Simulation summary

Ag2In3 [C2/m], (100) surface, 4.5 Å film; PBEsol; surface energy: 0.62 J/m2
Pd2AuAgSn4(11-20) surface [No. 164], 10.4 Å slab; LDA (remark: doubtful: it includes the strain energy of another functional's geometry); surface energy: 1.15 J/m2